Computed values

We ran HISS on N_Ge at a Ge dangling-bond site backed by three Ge atoms near the Ge(001)/GeO2 interface (1.4 Å into the Ge from interface 2) (remark: one site in one model; shallow levels aren't counted) and found that its stable charge state at the Ge VBM is 0.00 e and its stable charge state at the Ge CBM is -2 e.
We ran HSE06 on the F-decorated O vacancy close to the interface of Al2O3 on Ge(001) (0.4 Å into the amorphous Al2O3 from interface 1, the upper (001) face of Ge against Al2O3) (remark: one site in one model; shallow levels aren't counted; includes a wider rearrangement of the stack; its depth differs with its charge) and found that its stable charge state at the Ge VBM is 1 e and its stable charge state at the Ge CBM is -1 e.